Calculated properties

When the gas-phase reaction Al(CH2CHCH2)Cl2 → Al(CH2CHCH)Cl + HCl is calculated with ωB97M(2)//PBE0-D3(BJ) (remark: the same calculation in ωB97M-V missed its lab check on main-group barriers; the saddle lies below the separated products), the one-step enthalpy of activation, 298 K is 224.0 kJ mol⁻¹.

We ran transition-state theory on rev-vdW-DF2//r2SCAN+rVV10 on the reaction Hf(NO3)4 → HfN4O12* (with its ring open) at a full inhibitor layer of butanethiol (bound by BuSH → C4H9S* + ½ H2; 5.7 per nm²), less one molecule per cell, on bare ruthenium(0001) (cell footprint 1.57 nm², gas pressure set to 10 Pa) (remark: not checked against measurements; from a constrained structure, not a true saddle; the adsorbed precursor is ionized, so this holds only at about one per cell; the inhibitors move aside, over an unknown barrier; the top may be a constrained point on the way into the layer; with estimated vibrations) and found that its Arrhenius Ea of the reaction from the adsorbed state at 250 °C is 0.31 eV and its log10(k/s⁻¹) from the adsorbed state at 250 °C is 9.3.

When a complex of a vacancy on the Al sublattice and a H interstitial defect (V_Al–Hᵢ) in alpha-Al₂O₃ (q = -2) is calculated with DFT-r2SCAN (remark: such values missed their lab check), the initial-state O 1s core-level shift ΔEB with respect to the perfect crystal for the atom at 1.4 Å from the defect centre is 0.45 eV, the ΔEB(O 1s) relative to the perfect crystal (initial state, mean of 2 atoms 2.0 Å from the defect centre) is -2.05 eV, the O 1s binding energy shift from the defect-free crystal in the initial-state approximation, for one atom 2.3 Å from the defect centre (lower value of 2 site types at this distance) is -1.97 eV, the initial-state chemical shift of the oxygen 1s binding energy, referenced to the perfect lattice, for the atom with the higher value of 2 distinct kinds lying 2.3 Å from the centre of the defect is -1.89 eV, the initial-state O 1s core-level shift ΔEB with respect to the perfect crystal for the atom at 2.6 Å from the defect centre is -2.03 eV and the ΔEB(O 1s) relative to the perfect crystal (initial state, mean of 3 atoms 3.0 Å from the defect centre) is -0.60 eV.

When AlMe3 adsorbed on Mo(110), with half a layer of O in threefold hollows (2×1) (coverage 0.89 × 10¹⁴ cm⁻², molecular state) is calculated with r2SCAN+rVV10 (remark: at best metastable, as a reacted form is lower in r2SCAN+rVV10), the Bader charge on the adsorbate (net, positive for electron loss) is 0.26 e and the Δφ upon adsorption is -0.21 eV.

When a Zn atom (bonded to 4 O; 3.29 Å from the defect) at interstitial H (charge -1; as H on metal; nearest metals Ga at 1.6 Å, Zn at 3.1 Å, Zn at 3.2 Å, Ga at 3.2 Å and Zn at 3.3 Å) in InGaZnO₄ (amorphous, low density, 5.24 g/cm³) is calculated with LAK on r2SCAN geometries (remark: such values missed their lab check; a learned potential made the glass; usually not the lowest form at this charge), the QCC C_Q for Zn-67 is -19.3 MHz.

When an ordered monolayer of the thiol C11H24OS (R-SH → RS* + ½ H2, R = 11-hydroxyundecyl) on (111) face of bare copper is calculated with rev-vdW-DF2 (remark: not checked against measurements; without the metal adatoms that real thiolates bind; a small difference, which magnifies errors), the ΔE per added molecule (3.64 → 4.55 molecules/nm², ΔE < 0 favorable) is -1.9 eV and the ΔE per added molecule (4.55 → 5.21 molecules/nm², ΔE < 0 favorable) is -2.5 eV.

We ran r2SCAN molecular dynamics on one impact of a neutral 15 eV He atom on bare W(100) slab (incidence ⊥ surface, two top-layer W atoms 1.18 and 1.79 Å off the incident axis, slab T = 0 K, depth from the top host atom (+ below, − above)) (remark: one trajectory, not a mean) and found that its projectile depth after 13.7 fs is -0.12 angstrom, its projectile depth after 17.1 fs is 0.33 angstrom, its projectile depth after 27.6 fs is 0.23 angstrom, its projectile depth after 36.9 fs is -0.85 angstrom, its projectile depth after 42.3 fs is -1.99 angstrom and its projectile depth after 49.9 fs is -3.74 angstrom.

When the reaction Hf-O + HF → Hf-F + H-O of one molecule with one Hf-O bond in amorphous HfAl2O5 (mean over 3 typical bonds) is calculated with PBE0-D3(BJ) on r2SCAN+rVV10 geometries (remark: the same calculation in r2SCAN+rVV10 missed its lab check on reaction energies; a learned potential made the glass; the search is unsure in glasses with a metal; many such bonds gave no path), the ΔEr with respect to the isolated gas molecule and the empty glass host (exothermic if < 0) is -0.24 eV.

When a surface Hf atom (bonded to 6 O, and to Cl of the adsorbate; 1.4 Å below the adsorbate-free surface's top heavy atom; one of 4 alike) beside intact adsorbed HfCl4 on clean monoclinic HfO₂(1̄11) surface (adsorption density 0.76 nm⁻²) is calculated with r2SCAN ΔSCF on r2SCAN+rVV10 geometries (remark: its lab check passed, but had no case like this; partly dissociated, with a bond stretched by over 18%; less sure for a transition metal in a compound), the hafnium 4f7/2 core-electron binding energy shift (ΔCEBE) from the same level in the substrate is 0.04 eV, the initial-state Hf 4f7/2 chemical shift referenced to the substrate signal is 0.01 eV and the relaxation contribution to the Hf 4f7/2 chemical shift with respect to the substrate peak is 0.03 eV.

We ran transition-state theory on optB88-vdW//r2SCAN+rVV10 on the reaction [C4H9O3P]H* + MoF6 → [C4H9O3P]MoF5* + HF at a full inhibitor layer of butylphosphonic acid (bound by BuPO3H2 → PC4H10O3* + ½ H2; 5.6 per nm²), less one molecule per cell, on bare TiN(100) slab (cell footprint 1.78 nm², gas pressure set to 10 Pa) (remark: not checked against measurements; from a constrained structure, not a true saddle; the top may be a constrained point on the way into the layer; with estimated vibrations) and found that its base-10 logarithm of the reactive sticking coefficient, 400 °C is 0.0.

We ran r2SCAN+rVV10//rev-vdW-DF2 on the dissociation of adsorbed CH₃CCH₂ into adsorbed CH₂CCH₂ and H on the Al/Rh-terminated RhAl(110) surface (remark: not checked against measurements) and found that its reaction energy for separately adsorbed reactants and products is -0.13 eV.

When an N atom (in C9H27N3Sn; bonded to 2 C and Sn) of reacted Sn(iPr)(NMe2)3 (turned into C9H27N3Sn (with H2 from the slab, on O)) on α-cristobalite SiO₂(101) surface with 4.9 single silanol groups per nm² (adsorption density 0.61 nm⁻²) is calculated with HSE06 ΔSCF on r2SCAN+rVV10 geometries (remark: its lab check passed, but had no case like this; other products may be lower), the N 1s XPS binding energy referred to the vacuum level of the surface before adsorption and calibrated to a single measured peak is 404.04 eV.

When solid Hf(C8H13O3)4 (C8H13O3 has SMILES CC([O-])=CC(=O)OC(C)(C)C) (molecular crystal, space group I41/a, 2 formula units per primitive cell, hypothetical packing copied from the Zr analogue) is calculated with rev-vdW-DF2 (remark: this method missed its lab check on differences between like compounds; melting and decomposition are ignored; this method overstates metal-organics' vapor pressures, on average over tenfold; a very soft mode may overstate the entropy and pressure; this functional's sublimation energies depend on the pseudopotentials), the log10 of the 25 °C saturation vapor pressure in Pa is -12.0, the log10 of the 200 °C saturation vapor pressure in Pa is 0.4, the log10 of the 250 °C saturation vapor pressure in Pa is 2.4, the log10 of the 300 °C saturation vapor pressure in Pa is 4.1 and the temperature at which the vapour pressure of the solid reaches 1 Torr is 515 K.

We ran B2GP-PLYP-D3(BJ)//ωB97X-D3(BJ) on the dissociative attachment process e + CoCl₂(PH₃) → Cl + CoCl(PH₃)⁻ in the gas phase (remark: not checked against measurements; spin-contaminated) and found that its thermochemical threshold at 0 K is 1.82 eV.

We ran RPBE on r2SCAN geometries on interstitial C at the coherent twin boundary on (112) in Ta in Im-3m (after sliding sideways from the ideal structure) (remark: not checked against measurements; may be too low, as whole planes slid; may not be converged with the cell's size) and found that its ΔE_seg, most favourable site in the fault, negative values favouring segregation is -0.546 eV.

We ran scalar-relativistic r2SCAN on the Zn–Ba pair (neutral atoms, isolated) (lowest-energy spin-unrestricted solution found) and found that its number of excess majority-spin electrons at a distance of 1 Å is 2, its number of excess majority-spin electrons at a distance of 1.1 Å is 2, its number of excess majority-spin electrons at a distance of 1.2 Å is 2, its number of excess majority-spin electrons at a distance of 1.3 Å is 2, its number of excess majority-spin electrons at a distance of 1.4 Å is 2 and its number of excess majority-spin electrons at a distance of 1.5 Å is 2.

We ran DLPNO-CCSD(T)/CBS//B3LYP-D4 plus ωB97M-V/SMD solvation on aqueous Si–N cleavage in a silicon nitride cluster model (ring Si(OH)₂NH(SiH₂NH), site Si(OH)₂-NH, etchant HF) (3 additional explicit waters, etchant concentration 1 mol/L, associative mechanism, alternative to the lowest-energy path located) (remark: this method missed its lab check; ωB97M-V's Si-N barriers are far below those from measured etch rates) and found that its effective activation Gibbs energy at 25 °C (maximum rise above the lowest preceding minimum, reactants included) is 33.1 kJ mol⁻¹.

We ran DFT-r2SCAN on an O atom (neighbours Ga at 1.85 Å (which has 4 O), Ga at 1.87 Å (4 O), Zn at 2.14 Å (3 O), Zn at 2.31 Å (4 O); 2.53 Å from the defect) at an O vacancy (charge 0; the missing O was bonded to 1 Ga and 3 Zn; nearest metals Zn at 1.4 Å, Ga at 1.6 Å, Zn at 2.0 Å, Zn at 2.0 Å and Ga at 3.1 Å) in amorphous In-Ga-Zn oxide (In:Ga:Zn = 1:3:2) (remark: not checked against measurements; a learned potential made the glass; with the core hole its sign may differ) and found that its initial-state contribution to the O 1s binding energy shift from the average over O atoms in the defect-free film is 0.61 eV and its initial-state chemical shift of the O 1s XPS binding energy from the same atom's defect-free value is 0.55 eV.

We ran r2SCAN+SOC + Boltzmann transport with a constant mean free path on L10 TiGa (r2SCAN-optimized geometry) (remark: the same calculation in r2SCAN missed its lab check) and found that its ordinary RH at 295 K (H ∥ a, low-field limit, negative if electron-like) is -0.339 ×10⁻¹⁰ m³/C, its low-field ordinary Hall coefficient RH at 295 K for B ∥ c is -0.328 ×10⁻¹⁰ m³/C and its directional mean of the ordinary Hall coefficient for ωcτ ≪ 1 at 295 K (RH < 0 for electrons) is -0.335 ×10⁻¹⁰ m³/C.

When tricarbonyl(1,3-cyclohexadiene)ruthenium adsorbed on β-Si3N4(0001) with 6.0 NH2 and 6.0 NH per nm² (coverage 0.67 per nm², intact) is calculated with r2SCAN+rVV10, the substrate deformation energy E_def,sub is 0.02 eV, the molecular deformation energy on adsorption is 0.01 eV, the interaction energy between the distorted adsorbate and distorted surface is -0.65 eV and the ΔEc,nl on adsorption (nonlocal dispersion term) is -0.43 eV.

When one H2O molecule in amorphous Al2SiO5 (at one cell's bottleneck, in a ring of 4 Al, 2 Si and 6 O atoms, centred 1.54 Å from the nearest atom of the undisturbed glass, closest contact H to O 1.48 Å) is calculated with transition-state theory on r2SCAN+rVV10 (remark: not checked against measurements; a learned potential made the glass; bonds of the glass change; may hold only below about 10^-7 Pa; for the intact gas, which may also react with the glass; a lower path may be missing; uncertain by an order of magnitude or more; a real film may be far more permeable), the log10 P at 25 °C for that cell (dilute-gas permeability P in mol/(m·s·Pa)) is -25.4.

When tetragonal tungsten silicide WSi₂ in I4/mmm (C11b crystal, shear plane (001), shear direction [100], cell otherwise free to relax) is calculated with RPBE, the true shear stress at a shear strain of 1.4% is 2.75 GPa, the true shear stress at a shear strain of 3.5% is 6.82 GPa, the true shear stress at a shear strain of 7% is 13.2 GPa, the true shear stress at a shear strain of 10.5% is 19.2 GPa, the true shear stress at a shear strain of 14% is 24.7 GPa and the true shear stress at a shear strain of 17.5% is 29.5 GPa.

We ran DFT-PBEsol on a Zn interstitial defect (Znᵢ) in wurtzite GaN in P6₃mc (in the lowest-energy configuration along its migration path) (remark: a rival form or path lies close; not checked against measurements) and found that its charge-state +2 relaxation volume, Fermi level pinned to the valence band edge is 13.3 Å^3 and its V_rel (q = +2, EF = CBM) is 24.5 Å^3.

When InCl₃ on the 2×1 reconstructed Si(100) surface terminated by one Cl per dimer atom (coverage 0.85 × 10¹⁴ cm⁻², molecular state) is calculated with r2SCAN+rVV10, the shortest In(adsorbate)-Cl(surface) bond length is 2.84 angstrom and the largest change in indium-chlorine bond length on adsorption is 0.019 angstrom.

When vacancy-trapped oxygen in cubic Rh in Fm3̄m (O neighboring 3 Rh, incl. vacancy formation, μ_O from O₂(g)) is calculated with PBEsol on rescaled r2SCAN geometries (remark: not checked against measurements), the energy of solution ΔE_sol (ZPE not included) is 1.63 eV and the ΔE_sol (with r2SCAN ZPE correction) is 1.66 eV.

We ran r2SCAN with half a core hole on an O atom (neighbours In at 2.07 Å (which has 5 O), In at 2.10 Å (6 O), In at 2.13 Å (6 O); 2.88 Å from the defect) at an O vacancy (charge 0; the missing O was bonded to 3 In; nearest metals In at 1.9 Å, In at 2.0 Å, In at 2.3 Å, In at 3.5 Å and In at 3.8 Å) in a-In–Ga–Zn–O with cation ratio In:Ga:Zn = 10:1:1 (1 eV broadening, energies calibrated against the measured ZnO peak) (remark: not checked against measurements; a learned potential made the glass; it may ionize in a larger cell) and found that its O K-edge XANES peak height (absolute cross section, peak 1 of 2) is 0.93 Mb and its maximum cross-section σ_max of O K-edge absorption peak 2 of 2 is 1.17 Mb.

When the gas-phase reaction Ta(N(CH3)2)5 → Ta(N(CH3)2)4 + N(CH3)2 is calculated with a collision-limit estimate on r2SCAN-D4//PBE0-D3(BJ) with Lindemann falloff (remark: not checked against measurements), the log10 of the upper-bound first-order rate constant (s⁻¹) at 300 °C under 100 Pa of N₂ is -3.6.

When Si migration by the vacancy mechanism in fcc Ir in Fm-3m (path: the lowest for long-range travel, on Ir's site, paired with a vacancy of Ir) is calculated with DFT-PBEsol, the Em is 1.85 eV.

We ran CCSD(T) with measured sublimation enthalpies and rev-vdW-DF2's formation energy of the solid on the reaction 3 Rh(acac)(CO)2(g) + 2 Si2H6(g) → Rh3Si4(s) + 3 CH3CCH(g) + 3 CH2CO(g) + 6 CO(g) + 9/2 H2(g) + 3 H2O(g) (acac: acetylacetonate) and found that its 298 K reaction enthalpy is 3.52 eV.

We ran ωB97M-V//ωB97X-D3(BJ) on the electron-induced loss of a singly charged oxygen cation from gas-phase Si(O)HBr leaving neutral SiHBr and 2 free electrons (remark: not checked against measurements) and found that its thermochemical threshold at 0 K is 19.70 eV.

We ran DFT-r2SCAN on a Ga atom (bonded to 4 O; 3.80 Å from the defect) at an O vacancy holding one H (charge +1; as H on metal; the missing O was bonded to 2 In and 1 Ga; nearest metals In at 2.0 Å, In at 2.4 Å, Ga at 2.4 Å, Ga at 3.2 Å and Zn at 3.5 Å) in amorphous In-Ga-Zn oxide (In:Ga:Zn = 3:1:2) (remark: not checked against measurements; a learned potential made the glass; without the cell's charged background, about 0.2 eV higher per unit of positive charge; with the core hole its sign may differ) and found that its initial-state contribution to the Ga 1s binding energy shift from the average over Ga atoms in the defect-free film is -0.18 eV and its initial-state chemical shift of the Ga 1s XPS binding energy from the same atom's defect-free value is 0.00 eV.

When gaseous GeH2(PH3) (name: dihydrido(phosphine)germanium) is calculated with ωB97M-V//ωB97X-D3(BJ), the energy of the relaxed cation relative to the cation at the neutral geometry is -0.68 eV.